Simulation summary

DFT-LDA predicts that Mn₃Co₄ (space group R-3m) ((0001) in-plane biaxial strain of -3%) has a volume of 9 Å³/atom.
DFT (PBEsol) gives Mn₂Fe₂PtNi₃ (space group Amm2) (uniaxial [100] strain of +0.5%) a density of states within about 0.2 eV of the Fermi level of 0.993 states/eV per atom, a spin polarisation near the Fermi level of -21.50 %, a largest spin moment on one atom of 3.106 μB, an energy relative to the unstrained cell of 0.035 meV/atom and a uniaxial stress, positive in tension of 1.005 GPa.
DFT (PBE) predicts that Ni₅Au₈Cu₂ (space group Immm) has a formation energy of 0.1 eV/atom.
MACE-MPA-0 (machine-learned potential) gives Al₅Co₃ (space group Im-3m) a longitudinal speed of sound in a polycrystal of 6.896 km/s, a transverse speed of sound in a polycrystal of 3.633 km/s and an elastic Debye temperature of 522.5 K.